{"formula": "Er2Mn3Ru4B6", "sg": "R-3m, rhombohedral", "xc": "r²SCAN", "shear modulus [GPa]": 108, "Young's modulus [GPa]": 264}
{"formula": "CoGa2", "sg": "Fm-3m, cubic", "xc": "LDA", "volume [Å³ per atom]": 14}
{"formula": "BaLaV2O6", "sg": "P4/nmm", "xc": "r2SCAN+U", "formation energy [eV per atom]": -3.1}
{"formula": "Ni2P2O7", "sg": "C2/c", "xc": "r2SCAN+U", "shear modulus [GPa]": 63.1, "Young's modulus [GPa]": 162}
{"formula": "Ni9N", "sg": "P312, trigonal", "xc": "r²SCAN", "formation energy [eV per atom]": 0.0}
{"formula": "Cr4Ti5Si3O20", "sg": "P1, triclinic", "xc": "r2SCAN+U", "formation energy [eV per atom]": -2.9}
{"formula": "Cd3TeO5", "sg": "P21, monoclinic", "xc": "r2SCAN+rVV10", "computed band gap [eV]": 0.7}
{"formula": "K4BN2Cl", "sg": "P-1, triclinic", "xc": "r²SCAN", "volume [Å³ per atom]": 23}
{"formula": "delafossite CuScO2", "sg": "R-3m", "xc": "r²SCAN", "shear modulus [GPa]": 49, "Young's modulus [GPa]": 133}
{"formula": "orthorhombic Co2Si", "xc": "r²SCAN", "bulk modulus [GPa]": 237}
{"formula": "Mo2O3", "sg": "Fddd, orthorhombic", "xc": "r2SCAN+U", "net magnetic moment [μB per atom]": 0.0}
{"formula": "FeGeTe3", "sg": "Pm", "xc": "r2SCAN+rVV10", "formation energy [eV per atom]": 0.0}
{"formula": "Mg3W7N12", "sg": "P-31m", "xc": "GGA-PBEsol", "bulk modulus [GPa]": 277}
{"formula": "Ti4Fe3CoSb4", "sg": "P-43m, cubic", "xc": "r²SCAN", "density [g/cm³]": 7.12, "energy above competing phases [meV/atom]": 31, "cohesive energy [eV/atom]": 4.39, "states at Fermi level [per eV per atom]": 0.52}
{"formula": "ScGaHfO5", "sg": "Cmc21, orthorhombic", "xc": "r²SCAN", "volume [Å³ per atom]": 13}
{"formula": "KBa5Hf4RuTcO18", "sg": "P2/m", "xc": "HSE", "largest atomic moment [μB]": 1.72, "magnetisation [T]": 0.00, "lead of parallel spins over the best other order [meV per magnetic atom]": -31}